Computed values

2-atom Bi cluster on the Ag(111) surface, lowest-energy structure found, unreacted with the surface by GGA-PBEsol (remark: the same calculation in r2SCAN+rVV10 missed its lab check) => cluster binding energy per atom vs. separated adatoms on the surface (positive = bound) 0.22 eV, detachment energy of one atom to an isolated adatom 0.44 eV, E_b = (E_slab + n E_atom − E_cluster/slab)/n 3.02 eV
Pb2ZrTiO6 in R3m, Pd on Pb's site, on the 3a site with 9 O neighbours at a mean 2.77 Å by DD-RSH-CAM (remark: a lower state may be missing) => highest stable charge state 2 e, lowest stable charge state -2 e
InAl3P4 in P-43m, interstitial W, an ordered alloy by HSE06 (remark: a lower state may be missing; spin-orbit coupling matters here, and is left out; less sure for a partly filled d or f shell; a charge may not be stable; the host's gap may be too narrow; this method missed its lab check) => (3+/2+) defect level above the top of the valence band 0.22 eV, (3+/2+) defect level below the bottom of the conduction band 2.18 eV
the reaction SiBrCl3* → SiCl3* + Br* on Si-terminated HfSi(210) (axes b < c < a) by optB88-vdW//rev-vdW-DF2 (remark: not checked against measurements) => reaction energy for separately adsorbed reactants and products -2.26 eV
acid hydrolysis of the Ge–N bond by aqueous H3O⁺ in the GeF3-NH2 cluster model of an oxidized germanium nitride surface, 3 additional explicit water molecules, 1 M etchant, associative mechanism by DLPNO-CCSD(T)/CBS//B3LYP-D4 plus ωB97M-V/SMD solvation (remark: this method missed its lab check) => largest free energy barrier at 25 °C measured from the reactants or any preceding minimum 99.6 kJ mol⁻¹, log10 of the pseudo-first-order Eyring rate constant per bond in s⁻¹ at 25 °C and 1 mol/L etchant -4.7
bare W(110), surface W atom (bonded to 10 W, and to 2 C and W of the adsorbate; 0.1 Å above the adsorbate-free surface's top heavy atom) beside intact adsorbed W(CO)6, coverage 0.88 per nm² by r2SCAN+rVV10 (remark: partly dissociated, with a bond stretched by over 18%; at best metastable, as a reacted form is lower) => smallest bonded W–W distance 2.68 Å, maximum W–W bond length 3.34 Å, d_min(W_surf–C_ads) 2.24 Å, distance from W to its farthest bonded C neighbour in the adsorbate 2.26 Å, bond distance r(W–W) to the adsorbate 2.71 Å
cubic Rh in Fm-3m, cubic, decohesion at a (111) layer of silver atoms substituting for rhodium, 4.0 Ag atoms/nm² (1 per 4 primitive surface cells), charge-neutral supercell, cleaved between atomic layers 2.19 Å apart by r2SCAN+rVV10 on r2SCAN geometries (remark: the same calculation in r2SCAN missed its lab check; r2SCAN probably overstates the clean faces' magnetism) => segregation energy per Ag atom from the bulk to the relaxed fracture surface (negative for an embrittler) -1.03 eV, relative shift of the relaxed separation work from the pure-crystal value -12.4 %
amorphous InGaZnO4 generated with a cooling rate of 3 K/ps, O atom (neighbours Ga at 1.83 Å (which has 4 O), Zn at 2.01 Å (4 O), Zn at 2.05 Å (5 O), Zn at 2.30 Å (5 O)), quenched structure 8, no defects, broadening of 1 eV, energy axis shifted so the ZnO peak matches experiment by LAK with a full core hole on r2SCAN geometries (remark: not checked against measurements; a learned potential made the glass) => absolute height of the 1st of 4 peaks in the oxygen K-edge absorption spectrum 1.13 Mb, absolute height of the 2nd of 4 peaks in the oxygen K-edge absorption spectrum 0.91 Mb, maximum cross-section of the 3rd of 4 peaks in the O K-edge absorption spectrum 0.63 Mb, O K-edge NEXAFS peak height (absolute cross section, 4th of 4 peaks) 0.58 Mb
Sc(MeCp)3 adsorbed on Al/Sc-terminated Al3Sc(111) precovered with 15.3 Al per nm², 2.03 nm² surface supercell by rev-vdW-DF2 (remark: the surface itself rearranges) => nearest-neighbour C_ads–Al_surf distance 2.22 Å, r_max(Sc–C), adsorbate-internal bonds 2.50 Å, maximum C-C bond length within the adsorbate 1.50 Å
clean Ge(100) surface with the p(2×2) buckled-dimer reconstruction, one impact of a neutral 25 eV Ar atom, straight down the normal, aimed 1.00 Å off the Ge atom sitting 1.6 Å below the top and 1.57 Å off the Ge atom sitting 3.0 Å below the top, slab at 0 K, depth measured downward from the host's highest atom, negative above by r2SCAN molecular dynamics (remark: one trajectory, not a mean) => slab kinetic energy at 41.8 fs 7.00 eV, slab kinetic energy at 82.2 fs 8.44 eV, slab kinetic energy at 165.6 fs 5.58 eV, slab kinetic energy at 228.6 fs 4.77 eV, slab kinetic energy at 300.6 fs 6.00 eV, slab kinetic energy at 342.6 fs 6.72 eV
bare Mo(110) surface, N atom (in C2H6N; bonded to 2 C, and to 2 Mo of the surface) of the adsorbed product of the step Ta(NMe2)5 → Ta(NMe2)4* + NMe2*, adsorption density 0.89 nm⁻² by PBEsol ΔSCF on r2SCAN+rVV10 geometries (remark: not checked against measurements; the product may have lower forms) => core-level N 1s binding-energy shift (relative to N bonded to 2 C and Ta in gaseous Ta(NMe2)5, a mean over 5 such atoms, after adding the adsorbate-free surface's work function) 0.46 eV
free-standing (100) slab of polar orthorhombic (Pca21) HfO2 with 6 cation layers, Ps ∥ c, clean 1×2 surface supercell, 1 Ta_Hf and 1 N_O per 51 Å² cell, placed in the surface cation layer by r2SCAN+rVV10 (remark: not checked against measurements; the k-mesh can miss a band edge) => dopant-side surface ionization potential 7.41 eV, VBM depth below the far-side vacuum level 7.67 eV, E_EA at the dopant-side face 3.57 eV, EA (far face) 3.83 eV, computed band-gap energy (counting any surface states) 3.8 eV
amorphous In-Ga-Zn oxide (In:Ga:Zn = 1:2:1), O atom (bonded to 2 Ga and 1 Zn; 2.99 Å from the defect) at an O vacancy holding one H (charge +1; as H on metal; the missing O was bonded to 1 In and 2 Ga; nearest metals Ga at 1.8 Å, Ga at 2.2 Å, In at 3.3 Å, In at 3.4 Å and Ga at 3.5 Å) by HSE06 on r2SCAN geometries (remark: such values missed their lab check; a learned potential made the glass) => ¹⁷O C_Q 4.14 MHz
Ga2O3 in the amorphous phase, Ga atom (bonded to 5 O; 2.64 Å from the defect) (the higher in coupling of 2 such) at an O vacancy holding two H (charge +2; as one H on metal and a hydroxyl; the missing O was bonded to 3 Ga; nearest metals Ga at 1.7 Å, Ga at 2.1 Å, Ga at 2.9 Å, Ga at 3.3 Å and Ga at 3.4 Å) by HSE06 on r2SCAN geometries (remark: such values missed their lab check; a learned potential made the glass) => ⁷¹Ga quadrupolar coupling constant C_Q -13.7 MHz
single H adatom on the Al(100) surface by r2SCAN+rVV10 => adatom–Al bond length (shortest) at the most stable site 1.77 Å, z_ad − z_top(clean) at the lowest-energy site 1.04 Å, absolute value of the Hirshfeld-projected spin moment on the adatom, most stable site 0.00 μ_B
Si–O bond cleavage in the silicon oxynitride cluster model Si(NH2)2(OH)-OSiH3 by H2F3⁻ in aqueous solution, 3 additional explicit water molecules, 1 M etchant, associative mechanism by PBE0-D3(BJ)/SMD//B3LYP-D4 (remark: this method missed its lab check; probably overstates the barrier, as another protonated group would leave first) => largest free energy barrier at 25 °C measured from the reactants or any preceding minimum 87.1 kJ mol⁻¹, log10 of the pseudo-first-order Eyring rate constant per bond in s⁻¹ at 25 °C and 1 mol/L etchant -2.5